Q: What does DFT-HSE06 give for a lanthanum substitutional on zirconium in monoclinic ZrO$_2$ (space group P2$_1$/c) (spin state with total moment 3 μB for defect charge +2 and 2 μB for defect charge +1) (remark: the same atoms are lower as another defect; the host itself traps this carrier about as well)?
A: The charge-state transition level (+2/+1) referenced to the VBM is 0.32 eV and the charge-state transition level (+2/+1) under the CBM is 4.97 eV.

Q: What does rev-vdW-DF2//r2SCAN+rVV10 give for the removal of one surface atom as RuI3(g) on I adsorbed on clean Ru(0001), coverage 4.0 nm⁻² (0.76 nm² surface cell) (remark: not checked against measurements; an upper bound)?
A: The lowest-energy removal cost among the sites examined, any ligands taken off the surface is 10.72 eV.

Q: What does r2SCAN on HSE06 geometries give for La on Hf's site next to Zr on Hf's site in monoclinic HfO2 (space group P21/c) (charge +2, spin 3/2, about C1 symmetry, nucleus: Hf with 7 O at 2.00 to 2.30 Å, 7.45 Å from the atom with the most spin) (remark: the isotropic part lacks core polarization)?
A: The A$_{iso}$(¹⁷⁷Hf) is -6.62 MHz and the ¹⁷⁷Hf anisotropic hyperfine parameter b (A∥ = a + 2b) is 0.42 MHz.

Task: estimate the r2SCAN + one-dimensional multiphonon theory with HSE06 coupling result for an iridium substitutional on gallium in GaP (spin state with total moment 0 μB for defect charge +2 and 1 μB for defect charge +1) (remark: such values missed their lab check badly, and real capture can be far faster).
Answer: hole capture cross section by direct multiphonon emission at room temperature for the defect in charge state +1 4.6e-16 cm²

Q: What does DFT-HSE06 give for a Ga vacancy near the interface of pseudomorphic Al0.25Ga0.75N on GaN(0001) (1.0 Å into the Al0.25Ga0.75N from interface 2, the N face, (000-1), of GaN against Al0.25Ga0.75N, at a site bonded to 4 N) (remark: one site in one model; the defect moves or rebonds away from this site; not converged with the cell's size; this method missed its lab check)?
A: The defect transition level above the valence band of GaN for charge +4 → +3, without lattice relaxation after the transition is 0.74 eV, the E$_{relax}$ after vertical transition (+4 → +3) is 0.72 eV and the offset ΔQ of the potential energy minima in the configuration coordinate diagram, +4/+3 is 2.0 amu^½ Å.

Q: What does r2SCAN with HSE06 band edges give for a bismuth substitutional on yttrium in rhombohedral YOF (remark: spin-orbit coupling matters here, and is left out; the host's gap may be too narrow)?
A: The charge-state transition level (+1/0) referenced to the VBM is 1.33 eV and the charge-state transition level (+1/0) under the CBM is 5.31 eV.

Q: What does rev-vdW-DF2 give for RhH(CO)$_4$* → Rh(CO)$_4$* + H* on Rh(111) precovered with 9.9 H/nm² (surface cell area 1.01 nm²) (remark: this method missed its lab check on clean surfaces' barriers; an adsorbed state may be short-lived; it may split as it lands)?
A: The activation energy from the adsorbed reactant is 0.02 eV.

Q: What does ωB97M-V/SMD//B3LYP-D4 give for the third intermediate in the aqueous cleavage of the Si-O bond of Si(CF3)(OH)2-OSiH3 (a cluster model of a low-k film or a silane's monolayer) by water (helped by H3PO4) (3 further explicit waters, etchant at 1 mol/L, associative path; at this point: adduct)?
A: The Wiberg index of the scissile Si–O bond to the leaving group is 0.36, the IAO atomic charge at the Si centre is 1.74 e and the charge of the departing O atom in the intrinsic atomic orbital basis is -0.84 e.

Q: What does HISS give for a pair made of an aluminum substitutional and an indium substitutional in Si (spin state with total moment 0 μB for defect charge 0 and 1 μB for defect charge -1) (remark: such barriers missed their lab check, and real ones can be far lower)?
A: The Marcus electron-capture barrier, q = 0 is 0.12 eV and the hole capture barrier from Marcus theory (initial charge state -1) is 0.22 eV.

Q: What does r2SCAN+rVV10 give for a single titanium atom on the (100) face of iridium (remark: this method missed its lab check on metal adatoms)?
A: The adsorption energy relative to the free atom (negative = bound) is -7.280 eV.

Q: What does harmonic transition-state theory on RPBE//rev-vdW-DF2 give for the reaction CH2CH* → CH2* + CH* on Al-terminated D023-ZrAl3(110)?
A: The lg(k$_{fwd}$/s⁻¹) at 200 °C is -1.3, the lg(k$_{fwd}$/s⁻¹) at 300 °C is 1.1, the lg(k$_{fwd}$/s⁻¹) at 400 °C is 2.9 and the log10 k$_b$ (s⁻¹ per site, unit coverages) at 300 °C is -2.3.

Q: What does HSE06 on r2SCAN geometries give for an O atom (bonded to 3 In; 3.77 Å from the defect) at an O vacancy (charge +2; the missing O was bonded to 3 In and 1 Ga; nearest metals In at 2.2 Å, In at 2.3 Å, Ga at 2.4 Å, In at 2.5 Å and In at 3.3 Å) in amorphous In-Ga-Zn-O (In:Ga:Zn = 2:1:1) (remark: such values missed their lab check; a learned potential made the glass; the sign means little, as η is near 1)?
A: The ¹⁷O C_Q is 3.59 MHz.

Task: estimate the DFT-r2SCAN result for an extra O atom in amorphous TiB2 (in one cell, at the most stable site, with nearby atoms Ti 1.96, Ti 1.98, Ti 1.99, Ti 2.11, Ti 2.11 Å away) (remark: a most stable site has a host atom moved to another place, and a lower one may have been missed; a learned potential made the glass).
Answer: Bader charge on O -1.33 e, est. partial vol. of O 8.5 Å3 and largest displacement magnitude among host atoms (on B) 1.81 angstrom

Task: estimate the PBEsol ΔSCF on r2SCAN+rVV10 geometries result for a C atom (bonded to H, 2 C and Hf, and to Mo of the surface) of intact adsorbed Hf(MeCp)2Me(OMe) on pristine Mo(110) (areal coverage of 0.65 per square nanometer) (remark: not checked against measurements; partly dissociated, with a bond stretched by over 18%; at best metastable, as a reacted form is lower).
Answer: core-level C 1s binding-energy shift (relative to C bonded to H, 2 C and Hf in gaseous Hf(MeCp)2Me(OMe), a mean over 4 such atoms, after adding the adsorbate-free surface's work function) -0.30 eV

Task: estimate the HSE06-D3(BJ) on r2SCAN+rVV10 geometries result for a bilayer of GaSe-type GaInS2 (S-Ga-In-S from the bottom) on HfSe2 midway between AbC AccA and AbC BaaB stacking (bottom-up stacking notation, uppercase anions, strained into a commensurate 1×1 cell) (remark: not checked against measurements).
Answer: electrostatic potential step Δφ across the slab (vacuum above minus below) -397.5 mV

Q: What does HISS give for a pair made of an yttrium substitutional on aluminum and an oxygen vacancy in sapphire (Al$_2$O$_3$) (overall spin moment 0 μB when the defect charge is +2, 1 μB when it is +1, metastable arrangement when it is +2) (remark: such values missed their lab check)?
A: The vertical PL energy, conduction band electron captured by the defect at q = +2 is 4.04 eV, the vertical photoionisation energy for electron release from charge state +1 is 6.98 eV, the vertical photoluminescence energy for hole capture at charge +1 is 2.47 eV and the E$_{abs}$ for hole photoemission to the valence band from q = +2 (vertical) is 5.41 eV.

Task: estimate the DFT-r2SCAN result for Sc at the Σ17 (410) symmetric tilt grain boundary about [001] in fcc Cu (solute coverage of 1.26 nm⁻²) (remark: this method missed its lab check).
Answer: minimum segregation energy over all sites, relative to the most stable bulk Cu site (negative if bound) -1.51 eV

Task: estimate the ωB97X-D3(BJ) result for PtCl₂(CO)₂ + CH₃CH₂OH → Pt(CH₃CH₂O)Cl(CO)₂ + HCl (gas-phase protonolysis).
Answer: Pt-O distance (new bond, first product) 1.96 angstrom, first-product Mayer bond order for the newly created Pt–O bond 0.74, Pt Hirshfeld charge (first product) 0.37 e, H-Cl distance (new bond, second product) 1.28 angstrom and H–Cl Mayer bond order in the second product (new bond) 0.99

Q: What does rev-vdW-DF2 give for the SiH$_2$Cl$_2$* → SiHCl$_2$* + H* step on Ni-terminated δ-Ni$_2$Si(100), indexed with b < a < c, at an Cl precoverage of 5.7 nm⁻² (surface cell area 1.05 nm²) (remark: not checked against measurements; the layer rearranges into a higher form than its reference, and a lower one may exist)?
A: The reaction energy for separately adsorbed reactants and products is -0.19 eV.

Q: What does HSE06 on r2SCAN geometries give for an H atom (neighbours Ga at 1.57 Å (which has 3 O), In at 2.17 Å (5 O); nearest O at 2.54 and 2.72 Å) at an O vacancy with one H 3.6 Å away (charge 0; as H on metal; the missing O was bonded to 1 In, 2 Ga and 1 Zn; the metals nearest to the vacant site are Ga at 1.8 Å, Zn at 2.7 Å, Ga at 3.0 Å, Ga at 3.4 Å and Ga at 3.7 Å) in a-InGaZnO$_4$ (low density, 4.75 g/cc) (remark: a learned potential made the glass; this form is never the stable one in HSE06)?
A: The integrated s spin density within the atom's PAW sphere is 0.002 electrons.

Task: estimate the CCSD(T)//ωB97X-D3(BJ) result for the gas-phase electron-impact dissociative ionization As(CF$_3$)$_2$ + e⁻ → As(CF$_3$)⁺ (rearranged) + CF$_3$ + 2e⁻ (remark: not checked against measurements).
Answer: thermochemical reaction threshold ΔE(0 K) 11.14 eV

Task: estimate the rev-vdW-DF2 result for the loss of one H atom from adsorbed AlH(CH$_3$)$_2$F to the Al/Ru-terminated RuAl(110) surface, leaving Al(CH$_3$)$_2$F* and H* (remark: the saddle has no imaginary mode on a rigid slab; the saddle is mainly another motion than the bond's breaking).
Answer: length of the breaking Al-H bond in the transition state 1.94 angstrom, transition-state net Bader charge of the adsorbate -0.44 e and ΔZPE‡ (forward) -0.02 eV

Task: estimate the PBEsol ΔSCF on r2SCAN+rVV10 geometries result for a C atom (in C6H18HfN3; bonded to 3 H and N; one of 6 alike) of the adsorbed product of the step Ge-H* + Hf(NMe2)4 → Ge-Hf(NMe2)3* + HNMe2 on Ge(111) with a full monolayer of H, one bound to each top Ge atom (areal coverage of 0.80 per square nanometer) (remark: its lab check passed, but had no case like this; the product may have lower forms).
Answer: E$_B$(C 1s) (adsorbate-free surface E$_{vac}$ = 0, calibrated to one experimental line) 290.74 eV

Q: What does r2SCAN molecular dynamics give for the recoil ejection of MgF3 from the surface of fluorinated MgO(111), with 13.1 bridging F per nm² (kick along the outward normal to the group MgF3 as a whole with ligands that it shared with its neighbours, which has 3 Mg-O and 6 F-Mg bonds to the surface and whose Mg lies 0.96 Å below the highest atom, 0.91 nm² cell at 0 K) (remark: not checked against measurements)?
A: The kinetic energy left in the outward centre-of-mass motion of MgF$_3$ once free of the surface, estimated for a recoil of 21.35 eV is 3.50 eV.

Task: estimate the r2SCAN on HSE06 geometries result for a mercury substitutional on silicon in beta-Si$_3$N$_4$ (space group P6$_3$/m) (charge -3, spin 1/2, about Cs symmetry, nucleus: N with 2 Si at 1.64 Å and 1 Hg at 2.42 Å, 2.42 Å from the atom with the most spin, mean of 2 alike) (remark: this charge is never the stable one; in a test radical the isotropic part was over 25% off the all-electron value).
Answer: isotropic hyperfine parameter A$_{iso}$ of ¹⁴N 4.97 MHz and nitrogen-14 anisotropic hyperfine parameter (A∥ − a)/2 2.02 MHz

Q: What does r2SCAN on r2SCAN+rVV10 geometries give for the reaction S-S + H2O → S-OH + H-S of one molecule with one S-S bond in amorphous phase of GeS$_2$ (one 2.06 Å bond taken as representative, with the attacked S bonded to 1 S and 1 Ge and the leaving S bonded to 1 S and 1 Ge at an angle of 102° to the bond) (remark: barely checked against measurements; a learned potential made the glass; probably about 0.2 eV too low, to judge by coupled cluster on molecules; the highest of 2 saddles)?
A: The ΔE‡ (relative to the separated gas molecule and glass) is 2.81 eV and the reaction barrier measured from the molecule's most stable state beside the bond is 2.97 eV.

Q: What does PW6B95-D3(BJ)//ωB97X-D3(BJ) give for the gas-phase abstraction Co(Me-amd)2 + H → Co(CH3NC(CH2)NCH3)(Me-amd) + H2 (Me-amd: N,N'-dimethylacetamidinate) (remark: the same calculation in ωB97M-V missed its lab check on activation energies)?
A: The activation enthalpy at 298 K (from separated reactants, quintet path) is 24.2 kJ/mol.

Q: What does B3LYP-D4/C-PCM give for the first activated complex formed as HF breaks the Si–N bond of Si(OH)$_3$–NH$_2$ (a cluster mimicking silicon nitride) in aqueous medium (6 further explicit waters, etchant at 1 mol/L, associative path; at this point: Si-F forms)?
A: The silicon–nitrogen separation along the bond to the leaving group is 1.843 angstrom, the imaginary frequency (absolute value) is 110 cm^-1, the interatomic distance r(Si-F) for the developing bond is 2.481 angstrom and the angle of the bond being formed to the leaving-group bond is 171 deg.

Task: estimate the DFT-r2SCAN result for a Ga atom (bonded to 5 O; 2.69 Å from the defect) at an O vacancy with one H 3.6 Å away (charge -1; as H on metal; the missing O was bonded to 3 In and 1 Ga; the metals nearest to the vacant site are Ga at 1.3 Å, In at 1.7 Å, In at 2.6 Å, In at 2.6 Å and In at 3.7 Å) in amorphous In-Ga-O with In:Ga = 3:1 (remark: not checked against measurements; a learned potential made the glass; metals trap two of the electrons, and in HSE06 such forms are almost never as stable as charge +1; without the cell's charged background, about 0.2 eV higher per unit of positive charge; with the core hole its sign may differ).
Answer: initial-state gallium 1s core-electron binding energy minus its mean value in the film without defects 0.23 eV and initial-state gallium 1s core-electron binding energy minus that of the same atom without the defect 0.03 eV

Q: What does DFT-HSE06 give for a Si dangling bond (backed by two N and one O) with an added NH$_2$ near the Si$_2$N$_2$O/Si(001) interface (3.4 Å from interface 2 on the amorphous Si$_2$N$_2$O side) (remark: one site in one model; the site was built around H, so may be tight; a lower structure may be missing; the passivant also bonds to other atoms; not checked against measurements)?
A: The ΔE of passivation with N$_2$ and H$_2$ molecular references at E$_F$ = E$_{midgap}$(Si), negative = exothermic is -0.74 eV and the defect passivation energy with NH$_3$ as the reactant and 1/2 H$_2$ as the byproduct (Fermi energy at the center of the silicon bandgap, negative if exothermic) is 0.37 eV.

Task: estimate the HSE06 on r2SCAN geometries result for an O atom (bonded to 4 Zn at 1.87 to 2.02 Å) (the higher in coupling of 2 such) in amorphous Ga-Zn-O with Ga:Zn = 1:5 (pristine structure from quench run 6) (remark: such values missed their lab check; a learned potential made the glass).
Answer: ¹⁷O C_Q 2.59 MHz

Q: What does r2SCAN+rVV10 on r2SCAN geometries give for one impact of a neutral 25 eV Ar atom on reconstructed F-terminated a-SiO$_2$ surface (incident along the normal, aimed at a point 0.1 Å from the highest atom, which is F, on a line that passes 0.10 Å from F 0.8 Å above the top and 1.02 Å from Si 0.4 Å below the top, slab at 0 K) (remark: not checked against measurements; a longer run might end differently; the slab is thin for this impact; one trajectory, not a mean; a learned potential made the glass)?
A: The E$_{final}$ − E$_{initial}$ (relaxed slab + outgoing species at rest vs. untouched slab + free projectile) is 4.62 eV.